We ran r²SCAN on an O atom (bonded to 3 Ga; 3.85 Å from the defect) at an O vacancy holding two H (charge +2; as one H on metal and a hydroxyl; the missing O was bonded to 3 Ga; nearest metals Ga at 1.8 Å, Ga at 1.9 Å, Ga at 2.3 Å, Ga at 3.0 Å and Ga at 3.7 Å) in a-Ga2O3 (remark: not checked against measurements; a learned potential made the glass; without the cell's charged background, about 0.2 eV higher per unit of positive charge; with the core hole its sign may differ) and found that its initial-state chemical shift of the O 1s binding energy from its mean in the defect-free film is -0.20 eV and its O 1s binding energy shift in the initial-state approximation, relative to the same atom without the defect is 0.09 eV.

When an O atom (bonded to 2 In and 1 Ga; 3.30 Å from the defect) at an O vacancy holding one H (charge -1; as H on metal; the missing O was bonded to 3 In and 1 Ga; nearest metals Ga at 2.0 Å, In at 2.3 Å, In at 2.3 Å, In at 2.4 Å and Ga at 2.8 Å) in a-InGaZnO (In:Ga:Zn = 2:3:1) is calculated with r²SCAN (remark: not checked against measurements; a learned potential made the glass; it may ionize in a larger cell; metals trap two of the electrons, and in HSE06 such forms are almost never as stable as charge +1; includes a lasting rearrangement of the glass; without the cell's charged background, about 0.2 eV higher per unit of positive charge; with the core hole its sign may differ), the initial-state chemical shift of the O 1s binding energy from its mean in the defect-free film is -0.42 eV and the O 1s binding energy shift in the initial-state approximation, relative to the same atom without the defect is -0.28 eV.

We ran r²SCAN on an O atom (bonded to 1 In and 3 Zn; 3.77 Å from the defect) at interstitial H (charge +1; as a hydroxyl; nearest metals Zn at 2.3 Å, Zn at 2.4 Å, Zn at 2.5 Å, Ga at 2.8 Å and Zn at 2.8 Å) in amorphous In-Ga-Zn oxide (In:Ga:Zn = 1:3:6) (remark: not checked against measurements; a learned potential made the glass; without the cell's charged background, about 0.2 eV higher per unit of positive charge; with the core hole its sign may differ) and found that its initial-state chemical shift of the O 1s binding energy from its mean in the defect-free film is 0.14 eV and its O 1s binding energy shift in the initial-state approximation, relative to the same atom without the defect is 0.15 eV.

We ran r²SCAN on an O atom (bonded to 2 In and 1 Ga; 2.49 Å from the defect) at interstitial H (charge -1; as H on metal; nearest metals In at 1.7 Å, Ga at 2.6 Å, In at 2.8 Å, In at 3.0 Å and In at 3.4 Å) in a-InGaO (In:Ga = 2:1) (remark: not checked against measurements; a learned potential made the glass; usually not the lowest form at this charge; includes a lasting rearrangement of the glass; without the cell's charged background, about 0.2 eV higher per unit of positive charge; with the core hole its sign may differ) and found that its initial-state chemical shift of the O 1s binding energy from its mean in the defect-free film is 0.27 eV and its O 1s binding energy shift in the initial-state approximation, relative to the same atom without the defect is -0.06 eV.

When an O atom (bonded to 2 In and 1 Ga; 3.38 Å from the defect) at an O vacancy with one H 2.5 Å away (charge -1; as H on metal; the missing O was bonded to 3 In; the metals nearest to the vacant site are In at 1.6 Å, In at 1.9 Å, In at 2.2 Å, Ga at 3.2 Å and In at 3.5 Å) in a-InGaO (In:Ga = 1:1) is calculated with r²SCAN (remark: not checked against measurements; a learned potential made the glass; metals trap two of the electrons, and in HSE06 such forms are almost never as stable as charge +1; without the cell's charged background, about 0.2 eV higher per unit of positive charge; with the core hole its sign may differ), the initial-state chemical shift of the O 1s binding energy from its mean in the defect-free film is -0.47 eV and the O 1s binding energy shift in the initial-state approximation, relative to the same atom without the defect is -0.04 eV.

When an O atom (bonded to 1 In and 2 Ga; 3.72 Å from the defect) at interstitial H (charge -1; as H on metal; nearest metals Ga at 1.6 Å, Ga at 1.8 Å, Ga at 2.9 Å, Ga at 3.1 Å and In at 3.2 Å) in amorphous In-Ga oxide (In:Ga = 1:2) is calculated with r²SCAN (remark: not checked against measurements; a learned potential made the glass; usually not the lowest form at this charge; includes a lasting rearrangement of the glass; without the cell's charged background, about 0.2 eV higher per unit of positive charge; with the core hole its sign may differ), the initial-state chemical shift of the O 1s binding energy from its mean in the defect-free film is 0.14 eV and the O 1s binding energy shift in the initial-state approximation, relative to the same atom without the defect is -0.03 eV.

When an O atom (bonded to 3 Ga; 2.29 Å from the defect) at an O vacancy (charge 0; the missing O was bonded to 1 In and 3 Ga; nearest metals Ga at 1.5 Å, Ga at 2.0 Å, Ga at 2.4 Å, In at 2.5 Å and Ga at 3.2 Å) in a-InGaZnO (In:Ga:Zn = 1:4:1) is calculated with r²SCAN (remark: not checked against measurements; a learned potential made the glass; with the core hole its sign may differ), the initial-state chemical shift of the O 1s binding energy from its mean in the defect-free film is -0.07 eV and the O 1s binding energy shift in the initial-state approximation, relative to the same atom without the defect is 0.43 eV.

When an O atom (bonded to 2 Ga and 1 Zn; 3.35 Å from the defect) at interstitial H (charge +1; as a hydroxyl; nearest metals Ga at 2.4 Å, Zn at 2.7 Å, Ga at 2.8 Å, Zn at 2.8 Å and Ga at 3.4 Å) in a-GaZnO (Ga:Zn = 1:1) is calculated with r²SCAN (remark: not checked against measurements; a learned potential made the glass; without the cell's charged background, about 0.2 eV higher per unit of positive charge; with the core hole its sign may differ), the initial-state chemical shift of the O 1s binding energy from its mean in the defect-free film is 0.26 eV and the O 1s binding energy shift in the initial-state approximation, relative to the same atom without the defect is 0.08 eV.

We ran r²SCAN on an O atom (bonded to 3 Ga; 2.88 Å from the defect) at an O vacancy with two H 4.0 and 5.8 Å away (charge +2; as one H on metal and a hydroxyl; the missing O was bonded to 3 Ga; the metals nearest to the vacant site are Ga at 2.1 Å, Ga at 2.2 Å, Ga at 2.6 Å, Ga at 2.8 Å and Ga at 3.0 Å) in a-InGaO (In:Ga = 1:5) (remark: not checked against measurements; a learned potential made the glass; includes a lasting rearrangement of the glass; without the cell's charged background, about 0.2 eV higher per unit of positive charge; with the core hole its sign may differ) and found that its initial-state chemical shift of the O 1s binding energy from its mean in the defect-free film is 0.03 eV and its O 1s binding energy shift in the initial-state approximation, relative to the same atom without the defect is -0.53 eV.